Within LAK, a sheet of HfSnS2SeTe (remark: doubtful: it includes the strain energy of another functional's geometry) is found to have a mixing enthalpy ΔH_mix with respect to Sn2S2SeTe and Hf2S2SeTe in the same 2D structure of 26.21 meV atom⁻¹.